Computed values

According to rev-vdW-DF2, the band of the skeletal bend at N bonded to two Au and two C (mixed with the antisymmetric Au-N stretch of N bonded to two Au and two C; the lower in wavenumber of 2 such; one mode per cell) at the reacting site after the step SiMe3(NMe2) → SiMe3* + NMe2* on bare gold (111) substrate (computational cell 1.2 nm² in area) (remark: such values missed their lab check in r2SCAN+rVV10; the real surface's full reconstruction is left out; the product may have lower forms) has a harmonic frequency of 361 cm-1.

According to DFT (PBEsol), the band of the umbrella of CH3 bonded to N (mixed with the antisymmetric deformation of CH3 bonded to Si; 2 modes per cell) at the reacting site before the step SiMe3* → SiMe2* + Me* (earlier: SiMe3(NMe2) dissociates at its bond to NMe2) on bare iridium (111) substrate (computational cell 1.0 nm² in area) (remark: such values missed their lab check in r2SCAN+rVV10) has an intensity-weighted band center in the harmonic approximation of 1372 cm-1.

According to r²SCAN+rVV10, a gain peak (mostly the Si-H stretch of SiH bonded to three Si) in the infrared difference spectrum (after less before, reacting groups only, field normal to the surface, 20 cm-1 line width) of the step Si-H* + Ru(EtCp)(dmpd) → Si-Ru(EtCp)* + Hdmpd (dmpd = 2,4-dimethylpentadienyl) on Si(100)-(2×1) with the dangling bond of each dimer atom saturated by H (computational cell 1.2 nm² in area) (remark: the product may have lower forms) has a harmonic frequency of 2137 cm-1.

According to DFT (PBEsol), the band of the symmetric C-H stretch of CH3 bonded to Ga (2 modes per cell) at the reacting site after the step Hf-O-H* + GaMe3 → Hf-O-GaMe2* + CH4 (earlier: HfCl4 binds at O-H and loses Cl as HCl, then H2O replaces the grafted group's Cl with OH, releasing HCl (three times)) on hydroxylated α-cristobalite SiO2(101) (single silanols, 4.9 OH/nm²) (computational cell 1.6 nm² in area) (remark: such values missed their lab check in r2SCAN+rVV10; the product may have lower forms) has an intensity-weighted band center in the harmonic approximation of 2959 cm-1.

According to PBEsol at r²SCAN's lattice, Sc on Ga's site next to interstitial N in wurtzite GaN (P63mc) (charge 0, C1 but nearly Cs symmetry, local vibrational mode: the highest of 3, mainly a stretch of N-N) has a harmonic vibrational frequency of 1283 cm-1.

According to DFT (PBEsol), the band of the bend of OH bonded to Si (the lower in wavenumber of 2 such; 10 modes per cell) at the reacting site before the step O-H* + HfCl4 → O-HfCl3* + HCl on 4H-SiC(0001), with one OH on each top Si atom (1.0 nm² cell) (remark: an idealized termination) has an intensity-weighted band center in the harmonic approximation of 994 cm-1.

According to rev-vdW-DF2, the band of the antisymmetric C-H stretch of CH3 bonded to O (4 modes per cell) at the reacting site after the step N-H* + Si(nPr)(OMe)3 → N-Si(nPr)(OMe)2* + MeOH on β-Si3N4(0001) functionalized with NH2 at 6.0/nm² and NH at 6.0/nm² (computational cell 1.5 nm² in area) (remark: such values missed their lab check in r2SCAN+rVV10; the product may have lower forms) has an intensity-weighted band center in the harmonic approximation of 2978 cm-1.

At the rev-vdW-DF2 level, the band of the rock of SiH3 bonded to Si (2 modes per cell) at the reacting site after the step Si2H6(g) → Si2H5* + H* (at the two atoms of one dimer (bare Si and bare Si)) on 2×1 reconstruction of clean Si0.5Ge0.5(001) (computational cell 2.5 nm² in area) (remark: the product may have lower forms) shows an intensity-weighted band center in the harmonic approximation of 494 cm-1.

At the r2SCAN meta-GGA level, a carbon-on-arsenic substitution (CAs) in zinc-blende aluminium arsenide (charge -1, Td symmetry, local vibrational mode: the 4th highest of 4, mostly of atoms other than the defect's C, 3-fold degenerate, in a phonon gap) (remark: its lab check passed, but had no case like this) shows a harmonic vibrational frequency of 257 cm-1 and a harmonic LVM frequency (defect carbon as ¹³C instead of ¹²C) of 256 cm-1.

According to r2SCAN meta-GGA, a molybdenum vacancy next to an interstitial hydrogen atom (V_{Mo}–H_{i}) in 2H-moly disulfide (2H polytype, at the measured lattice, charge -3, Cs symmetry, local vibrational mode: the 3rd highest of 3, a bend or wag of H across its bond to S) (remark: the structure may be metastable in r2SCAN) has a harmonic vibrational frequency of 667 cm-1, a harmonic wavenumber with deuterium substituted for the hydrogen atom of the defect of 489 cm-1 and a harmonic frequency with ³⁴S substituted for ³²S at a site 1.35 Å from the defect's H of 666 cm-1.

According to r²SCAN+rVV10, the band of the bend of OH bonded to two Al (the 6th highest in wavenumber of 7 such; 3 modes per cell) at the reacting site before the step O-H* + (O)2MoF4* → (O)3MoF3* + HF (earlier: MoF6 binds at O-H and loses F as HF, then the grafted group loses F as HF to another O-H) on hydroxylated α-Al2O3(0001), with 15.3 bridging OH per nm² (1.4 nm² cell) (remark: such values missed their lab check in r2SCAN+rVV10; less sure, as it couples to atoms that were held) has an intensity-weighted band center in the harmonic approximation of 693 cm-1.

According to DFT (PBEsol), an interstitial fluorine atom next to an interstitial fluorine atom (F_{i}–F_{i}) in diamond-cubic germanium (No. 227) (at the measured lattice, charge 0, C2h symmetry, local vibrational mode: the 3rd highest of 4, shared by the defect's F and F) (remark: the cell may be too small) has a harmonic wavenumber for a supercell of 64 lattice sites with single-k-point sampling of 332 cm-1.

According to r²SCAN+rVV10, the band of the skeletal bend at N bonded to two C and two Ru (mixed with the symmetric Ru-N stretch of N bonded to two C and two Ru; the higher in wavenumber of 2 such; one mode per cell) at the reacting site after the step Hf(NMe2)4 → Hf(NMe2)3* + NMe2* on O/Ru(0001) at θ = 1/4 ML, hcp hollow sites, (2×2) (computational cell 1.0 nm² in area) (remark: such values missed their lab check in r2SCAN+rVV10; the product may have lower forms) has a harmonic frequency of 555 cm-1 and a harmonic wavenumber with deuterium substituted for hydrogen of 479 cm-1.

At the PBEsol at r²SCAN's lattice level, N on O's site next to Y on Zr's site in HfZrO4 (Pc) (polar orthorhombic phase, Hf and Zr in alternate (001) planes, charge +3, at a 3-fold site of O, C1 symmetry, local vibrational mode: the highest of 2, mainly a stretch of O-N) (remark: its lab check passed, but had no case like this) shows a harmonic vibrational frequency of 1110 cm-1.

At the DFT (PBEsol) level, the band of the rock of SiH2 bonded to two O (mixed with the skeletal bend at SiH2 bonded to two O; one mode per cell) at the reacting site after the step O-H* + O-SiH2(NHtBu)* → (O)2SiH2* + tBuNH2 (earlier: SiH2(NHtBu)2 binds at O-H and loses NHtBu as tBuNH2) on amorphous InGaZnO4 surface model (OH coverage = 6.9 nm⁻²) (computational cell 1.2 nm² in area) (remark: such values missed their lab check in r2SCAN+rVV10; one small patch, and a learned potential made the glass; the product may have lower forms) shows a harmonic frequency of 661 cm-1.

At the rev-vdW-DF2 level, the band of the bend of OH bonded to two Hf (the lower in wavenumber of 2 such; 3 modes per cell) at the reacting site before the step O-H* + TiCl4 → O-TiCl3* + HCl on hydroxylated m-HfO2(-111) with 2.3 terminal and 2.3 bridging OH groups per nm² (computational cell 1.3 nm² in area) (remark: such values missed their lab check in r2SCAN+rVV10) shows an intensity-weighted band center in the harmonic approximation of 936 cm-1.

At the r²SCAN+rVV10 level, the band of the bend of OH bonded to Hf and two La (the highest in wavenumber of 3 such; one mode per cell) at the reacting site before the step O-H* + O-HfCl3* → (O)2HfCl2* + HCl (earlier: HfCl4 binds at O-H and loses Cl as HCl) on hydroxylated hexagonal La2O3(0001), with 10.0 OH per nm² (1.2 nm² cell) (remark: such values missed their lab check in r2SCAN+rVV10; one of several forms of this termination) shows a harmonic frequency of 851 cm-1 and a harmonic wavenumber with deuterium substituted for hydrogen of 619 cm-1.

At the r²SCAN+rVV10 level, the band of the C-H stretch of CH3 bonded to N (the higher in wavenumber of 2 such; 2 modes per cell) at the reacting site after the step SiMe3(NMe2) → SiMe3* + NMe2* on InAs(110), clean surface (computational cell 1.6 nm² in area) (remark: the product may have lower forms) shows an intensity-weighted band center in the harmonic approximation of 2939 cm-1, an anharmonic frequency (Morse estimate) of 2807 cm-1 and a harmonic wavenumber with deuterium substituted for hydrogen of 2171 cm-1.

According to DFT (PBEsol), the band of the bend of OH bonded to three Y (the higher in wavenumber of 2 such; 2 modes per cell) at the reacting site before the step O-H* + MoO2Cl2 → O-MoO2Cl* + HCl on (111)-oriented bixbyite Y2O3 with a hydroxylated surface (bridging OH: 3.1 nm⁻²) (computational cell 1.9 nm² in area) (remark: such values missed their lab check in r2SCAN+rVV10) has an intensity-weighted band center in the harmonic approximation of 559 cm-1.

At the r2SCAN meta-GGA level, a magnesium-on-gallium substitution next to an oxygen-on-arsenic substitution (MgGa–OAs) in ZB gallium monoarsenide (charge 0, Cs symmetry, local vibrational mode: the highest of 4, shared by the defect's Mg and O) shows a harmonic vibrational frequency of 479 cm-1, a harmonic wavenumber for a supercell of 64 lattice sites with single-k-point sampling of 482 cm-1, a harmonic wavenumber after ¹⁶O → ¹⁸O isotopic substitution of the defect's oxygen of 459 cm-1 and a harmonic frequency with ²⁶Mg replacing ²⁴Mg at the defect's Mg site of 476 cm-1.

At the rev-vdW-DF2 level, the band of the antisymmetric deformation of CH3 bonded to Si and W (mixed with the umbrella of CH3 bonded to Si and W; the lower in wavenumber of 2 such; 2 modes per cell) at the reacting site after the step SiMe3(NMe2) → SiMe3* + NMe2* on bare tungsten (110) substrate (computational cell 1.1 nm² in area) (remark: such values missed their lab check in r2SCAN+rVV10; the product may have lower forms) shows an intensity-weighted band center in the harmonic approximation of 1273 cm-1.

At the r²SCAN+rVV10 level, the band of the antisymmetric deformation of CH3 bonded to three Mo (the higher in wavenumber of 2 such; one mode per cell) at the reacting site before the step Me* → CH2* + H* (earlier: Me is adsorbed alone) on bare molybdenum (110) substrate (computational cell 1.1 nm² in area) (remark: such values missed their lab check in r2SCAN+rVV10) shows a harmonic frequency of 1344 cm-1 and a harmonic wavenumber with deuterium substituted for hydrogen of 973 cm-1.